DFT results

PBEsol ΔSCF on r²SCAN+rVV10 geometries gives a surface O atom (bonded to H and Si, and to Al of the adsorbate; 0.5 Å below the adsorbate-free surface's top heavy atom) beside the adsorbed product of the step O-H* + O-AlBr2* → (O)2AlBr* + HBr (earlier: AlBr3 monomer binds at O-H and loses Br as HBr) on amorphous SiO2 with a surface OH density of 4.1 nm⁻² (adsorbed at an areal density of 0.69/nm²) (remark: its lab check passed, but had no case like this; one small patch, and a learned potential made the glass; the surface is metastable, as it has a lower form; the product may have lower forms) an O 1s binding energy (referenced to the vacuum level of the adsorbate-free surface, calibrated to one measured line) of 540.18 eV and a XPS chemical shift of O 1s from the substrate component of 2.02 eV.

PBEsol ΔSCF on r²SCAN+rVV10 geometries gives a surface O atom (bonded to 2 Hf, and to Hf of the adsorbate; 0.3 Å below the adsorbate-free surface's top heavy atom) beside intact adsorbed HfCl4 on hydroxyl-covered monoclinic HfO2(001) with a bridging OH density of 7.6 × 10¹⁴ cm⁻² (adsorbed at an areal density of 0.95/nm²) (remark: its lab check passed, but had no case like this; partly dissociated, with a bond stretched by over 18%) an O 1s binding energy (referenced to the vacuum level of the adsorbate-free surface, calibrated to one measured line) of 535.38 eV and a XPS chemical shift of O 1s from the substrate component of -0.02 eV.

r²SCAN ΔSCF on r²SCAN+rVV10 geometries gives an O atom (bonded to C, and to Zn of the surface) of intact adsorbed HCOOH on bare (10-10) facet of hexagonal wurtzite ZnO (adsorbed at an areal density of 0.75/nm²) (remark: at best metastable, as a reacted form is lower) an O 1s binding energy (referenced to the vacuum level of the adsorbate-free surface, calibrated to one measured line) of 536.10 eV, a XPS chemical shift of O 1s from the substrate component of 0.63 eV, an O 1s BE shift from the substrate line (initial-state part only) of -0.57 eV and a final-state contribution to the O 1s core-level shift relative to the substrate peak of 1.20 eV.